Simulation summary

Within r2SCAN, HfCoGa (P6̄2m, #189) is found to have a saturation magnetic polarisation Js of 0.073 T and a spin polarization P at the Fermi energy of 0.0 %.
Within r2SCAN, Ca₄Cu₃Ag (Pmm2, #25) is found to have a ΔHf of -0.15 eV per atom.